DFT results

Calculations on Pt(001) on O-ended PdCoO2(0001) (delafossite structure) with r2SCAN+rVV10 yield a work of interfacial separation per unit area of 2.89 J/m², an adhesion work (no more than twice the surface energy of the metal) of 2.89 J/m², a contact angle of 81 deg and a vertical distance across the interface of 2.01 Å.
With r2SCAN+rVV10, we obtain for R-3m NaTlO2(10-11)/P-1 CaGe2O5(100) an interface separation energy of 1.75 J/m², a d_min (film–substrate) of 1.74 Å and an interfacial dipole of -3.04 eV.